Computed values

Calculations on Ru2SrGe3 (Cmcm, No. 63) with DFT (r2SCAN) yield an imaginary dielectric function ε2 (interband only) at 3 eV of 8.9 and an imaginary dielectric function ε2 (interband only) at 5 eV of 8.9.

Calculations on OsTlOBr4 (C2/m, No. 12) with r2SCAN+rVV10 yield an imaginary dielectric function ε2 (interband only) at 3 eV of 1.1 and an imaginary dielectric function ε2 (interband only) at 5 eV of 5.9.

With DFT (r2SCAN), we obtain for NiHf6As2 (P-62m, No. 189) an imaginary dielectric function ε2 (interband only) at 0.5 eV of 40, an imaginary dielectric function ε2 (interband only) at 0.75 eV of 29, an imaginary dielectric function ε2 (interband only) at 1 eV of 26, an imaginary dielectric function ε2 (interband only) at 1.25 eV of 25, an imaginary dielectric function ε2 (interband only) at 1.5 eV of 28 and an imaginary dielectric function ε2 (interband only) at 2 eV of 22.

Calculations on Ru2ScY (Fm-3m, No. 225) with DFT (r2SCAN) yield an imaginary dielectric function ε2 (interband only) at 3 eV of 9.7 and an imaginary dielectric function ε2 (interband only) at 5 eV of 10.

Calculations on Y8SiBi3Te4 (R-3m, No. 166) with r2SCAN+rVV10 yield an imaginary dielectric function ε2 (interband only) at 3 eV of 8.2 and an imaginary dielectric function ε2 (interband only) at 5 eV of 9.8.

Calculations on Zn4Cu2Ni3 (C2/m, No. 12) with DFT (r2SCAN) yield an imaginary dielectric function ε2 (interband only) at 3 eV of 11 and an imaginary dielectric function ε2 (interband only) at 5 eV of 6.9.

With DFT (r2SCAN), we obtain for Pt2IrRhLa6 (R3, No. 146) an imaginary dielectric function ε2 (interband only) at 3 eV of 12 and an imaginary dielectric function ε2 (interband only) at 5 eV of 8.2.

With DFT (r2SCAN), we obtain for La2Ni3PtP4 (P-4m2) an imaginary dielectric function ε2 (interband only) at 0.5 eV of 41, an imaginary dielectric function ε2 (interband only) at 0.75 eV of 44, an imaginary dielectric function ε2 (interband only) at 1 eV of 31, an imaginary dielectric function ε2 (interband only) at 1.25 eV of 16, an imaginary dielectric function ε2 (interband only) at 1.5 eV of 17 and an imaginary dielectric function ε2 (interband only) at 2 eV of 17.

Calculations on Fe2Mn3 (R-3m, No. 166) with DFT (r2SCAN) yield an imaginary dielectric function ε2 (interband only) at 0.5 eV of 78, an imaginary dielectric function ε2 (interband only) at 0.75 eV of 50, an imaginary dielectric function ε2 (interband only) at 1 eV of 44, an imaginary dielectric function ε2 (interband only) at 1.25 eV of 28, an imaginary dielectric function ε2 (interband only) at 1.5 eV of 25 and an imaginary dielectric function ε2 (interband only) at 2 eV of 15.

With DFT (r2SCAN), we obtain for Ni2YP2 (P4/nmm, No. 129) an imaginary dielectric function ε2 (interband only) at 3 eV of 12 and an imaginary dielectric function ε2 (interband only) at 5 eV of 9.0.

Calculations on Ag5Ni2La4 (P2/m, No. 10) with DFT (r2SCAN) yield an imaginary dielectric function ε2 (interband only) at 3 eV of 8.9 and an imaginary dielectric function ε2 (interband only) at 5 eV of 4.5.

Calculations on Ga2Ni (Fm-3m, No. 225) with DFT (r2SCAN) yield an imaginary dielectric function ε2 (interband only) at 0.5 eV of 19, an imaginary dielectric function ε2 (interband only) at 0.75 eV of 26, an imaginary dielectric function ε2 (interband only) at 1 eV of 13, an imaginary dielectric function ε2 (interband only) at 1.25 eV of 6.3, an imaginary dielectric function ε2 (interband only) at 1.5 eV of 4.5 and an imaginary dielectric function ε2 (interband only) at 2 eV of 8.6.

With DFT (r2SCAN), we obtain for CuPtPdMg (F-43m, No. 216) an imaginary dielectric function ε2 (interband only) at 0.5 eV of 21, an imaginary dielectric function ε2 (interband only) at 0.75 eV of 28, an imaginary dielectric function ε2 (interband only) at 1 eV of 33, an imaginary dielectric function ε2 (interband only) at 1.25 eV of 31, an imaginary dielectric function ε2 (interband only) at 1.5 eV of 26 and an imaginary dielectric function ε2 (interband only) at 2 eV of 17.

With DFT (r2SCAN), we obtain for ZrPdBaS3 (P21/m, No. 11) an imaginary dielectric function ε2 (interband only) at 3 eV of 6.3 and an imaginary dielectric function ε2 (interband only) at 5 eV of 6.7.

Calculations on MgBiSrBaO6 (F-43m, No. 216) with DFT (r2SCAN) yield an imaginary dielectric function ε2 (interband only) at 3 eV of 0.81 and an imaginary dielectric function ε2 (interband only) at 5 eV of 1.1.

Calculations on hafnium(III) nitride (P63/mmc, No. 194) with DFT (r2SCAN) yield an imaginary dielectric function ε2 (interband only) at 0.5 eV of 6.2, an imaginary dielectric function ε2 (interband only) at 0.75 eV of 6.5, an imaginary dielectric function ε2 (interband only) at 1 eV of 5.1, an imaginary dielectric function ε2 (interband only) at 1.25 eV of 5.0, an imaginary dielectric function ε2 (interband only) at 1.5 eV of 4.5 and an imaginary dielectric function ε2 (interband only) at 2 eV of 4.0.

Calculations on IrRuRh2Se8 (P2/m, No. 10) with DFT (r2SCAN) yield an imaginary dielectric function ε2 (interband only) at 0.5 eV of 21, an imaginary dielectric function ε2 (interband only) at 0.75 eV of 15, an imaginary dielectric function ε2 (interband only) at 1 eV of 13, an imaginary dielectric function ε2 (interband only) at 1.25 eV of 7.0, an imaginary dielectric function ε2 (interband only) at 1.5 eV of 7.7 and an imaginary dielectric function ε2 (interband only) at 2 eV of 13.

With DFT (r2SCAN), we obtain for SnAuSr2 (P4/mmm, No. 123) an imaginary dielectric function ε2 (interband only) at 0.5 eV of 17, an imaginary dielectric function ε2 (interband only) at 0.75 eV of 30, an imaginary dielectric function ε2 (interband only) at 1 eV of 33, an imaginary dielectric function ε2 (interband only) at 1.25 eV of 27, an imaginary dielectric function ε2 (interband only) at 1.5 eV of 21 and an imaginary dielectric function ε2 (interband only) at 2 eV of 9.0.

With DFT (r2SCAN), we obtain for Mg2Rh3Ga (Cmmm) an imaginary dielectric function ε2 (interband only) at 3 eV of 10 and an imaginary dielectric function ε2 (interband only) at 5 eV of 5.4.

With DFT (r2SCAN), we obtain for RhNiTa2 (I4/mmm, No. 139) an imaginary dielectric function ε2 (interband only) at 3 eV of 15 and an imaginary dielectric function ε2 (interband only) at 5 eV of 12.

With DFT (r2SCAN), we obtain for Au2Ag3La3 (P-62m, No. 189) an imaginary dielectric function ε2 (interband only) at 0.5 eV of 95, an imaginary dielectric function ε2 (interband only) at 0.75 eV of 44, an imaginary dielectric function ε2 (interband only) at 1 eV of 30, an imaginary dielectric function ε2 (interband only) at 1.25 eV of 18, an imaginary dielectric function ε2 (interband only) at 1.5 eV of 17 and an imaginary dielectric function ε2 (interband only) at 2 eV of 13.

Calculations on In2Ca (P63/mmc, No. 194) with DFT (r2SCAN) yield an imaginary dielectric function ε2 (interband only) at 3 eV of 15 and an imaginary dielectric function ε2 (interband only) at 5 eV of 3.5.

With DFT (r2SCAN), we obtain for InZn5Ca2 (Cmcm, No. 63) an imaginary dielectric function ε2 (interband only) at 3 eV of 9.2 and an imaginary dielectric function ε2 (interband only) at 5 eV of 4.4.

With DFT (r2SCAN), we obtain for Al3Cu7La2 (P2/m, No. 10) an imaginary dielectric function ε2 (interband only) at 3 eV of 11 and an imaginary dielectric function ε2 (interband only) at 5 eV of 8.3.

With DFT (r2SCAN), we obtain for V2HfB4 (Immm, No. 71) an imaginary dielectric function ε2 (interband only) at 3 eV of 15 and an imaginary dielectric function ε2 (interband only) at 5 eV of 12.

With DFT (r2SCAN), we obtain for Ir3BaSi2 (P6/mmm, No. 191) an imaginary dielectric function ε2 (interband only) at 0.5 eV of 85, an imaginary dielectric function ε2 (interband only) at 0.75 eV of 46, an imaginary dielectric function ε2 (interband only) at 1 eV of 24, an imaginary dielectric function ε2 (interband only) at 1.25 eV of 20, an imaginary dielectric function ε2 (interband only) at 1.5 eV of 16 and an imaginary dielectric function ε2 (interband only) at 2 eV of 12.

Calculations on La4GeS3 (R-3m, No. 166) with r2SCAN+rVV10 yield an imaginary dielectric function ε2 (interband only) at 3 eV of 5.4 and an imaginary dielectric function ε2 (interband only) at 5 eV of 5.1.

With DFT (r2SCAN), we obtain for Y8GeSe4S3 (R-3m, No. 166) an imaginary dielectric function ε2 (interband only) at 3 eV of 4.2 and an imaginary dielectric function ε2 (interband only) at 5 eV of 6.1.

Calculations on Al2Zn4MgBa (R-3m, No. 166) with DFT (r2SCAN) yield an imaginary dielectric function ε2 (interband only) at 3 eV of 16 and an imaginary dielectric function ε2 (interband only) at 5 eV of 2.5.

Calculations on Zn3Ni4Mn (R-3m, No. 166) with DFT (r2SCAN) yield an imaginary dielectric function ε2 (interband only) at 0.5 eV of 38, an imaginary dielectric function ε2 (interband only) at 0.75 eV of 23, an imaginary dielectric function ε2 (interband only) at 1 eV of 17, an imaginary dielectric function ε2 (interband only) at 1.25 eV of 17, an imaginary dielectric function ε2 (interband only) at 1.5 eV of 18 and an imaginary dielectric function ε2 (interband only) at 2 eV of 16.

Calculations on Pd4SrSi12 (Im-3, No. 204) with DFT (r2SCAN) yield an imaginary dielectric function ε2 (interband only) at 3 eV of 18 and an imaginary dielectric function ε2 (interband only) at 5 eV of 7.4.

With DFT (r2SCAN), we obtain for TlYLi2 (Fm-3m, No. 225) an imaginary dielectric function ε2 (interband only) at 3 eV of 24 and an imaginary dielectric function ε2 (interband only) at 5 eV of 16.